one-shot HSE06 on r2SCAN+rVV10 orbitals and geometries gives a free-standing Hf₀.₅Zr₀.₅O₂ slab (parent phase: monoclinic P21/c, orientation: (010), cation layers: 6) (1 HF adsorbed on each side of the slab per 27 Å² cell, alternating Hf and Zr cation planes) (remark: not checked against measurements; sensitive to the arrangement of H) a shift in bulk-based ionization potential from the bare-slab value (averaged over both surfaces) of -0.32 eV.